Computed values

transition-state theory on r²SCAN+rVV10 gives the reaction O-H* + RuO4 → O-RuO3(OH)* at a full inhibitor layer of 2,2,6,6-tetramethyl-3,5-heptanedione (enol) (bound by Hthd + OH* → C11H19O2* + H2O; 1.4 per nm²) on non-crystalline SiO<sub>2</sub> with 4.1 surface OH groups per square nanometer (surface cell area 1.45 nm², p = 10 Pa) (remark: not checked against measurements; one patch of a glass that a learned potential made; the reference layer relaxed to a lower form; the slab has a lower form; with estimated vibrations) a base-10 logarithm of the Arrhenius A factor for reaction from the adsorbed precursor state in s⁻¹ at 250 °C of 11.2 and a base-10 logarithm of the unimolecular rate constant from the adsorbed state in s⁻¹ at 250 °C of -1.7.
transition-state theory on r²SCAN+rVV10 predicts that the reaction [C7H5O]* + Ru(tmm)(CO)3 → [C7H5O]Ru(tmm)(CO)2* + CO (Ru(tmm)(CO)3 = tricarbonyl(trimethylenemethane)ruthenium) at a full inhibitor layer of benzaldehyde (bound by benzaldehyde → C7H5O* + ½ H2; 2.5 per nm²), less one molecule per cell, on clean Ru(0001) (surface cell area 1.57 nm², p = 10 Pa) (remark: not checked against measurements; with estimated vibrations) has a base-10 logarithm of the Arrhenius A factor for reaction from the adsorbed precursor state in s⁻¹ at 250 °C of 12.5 and a base-10 logarithm of the unimolecular rate constant from the adsorbed state in s⁻¹ at 250 °C of -3.5.
transition-state theory on r²SCAN+rVV10 predicts that the reaction HfCp2Cl2 → Hf(C5H5)2Cl* + Cl* (HfCp2Cl2 = dichlorobis(cyclopentadienyl)hafnium) at a full inhibitor layer of acetic acid (bound by AcOH → C2H3O2* + ½ H2; 7.4 per nm²) on clean W(110) (surface cell area 1.48 nm², p = 10 Pa) (remark: not checked against measurements; from a constrained structure, not a true saddle; with estimated vibrations) has a base-10 logarithm of the Arrhenius A factor for reaction from the adsorbed precursor state in s⁻¹ at 250 °C of 12.0 and a base-10 logarithm of the unimolecular rate constant from the adsorbed state in s⁻¹ at 250 °C of -50.6.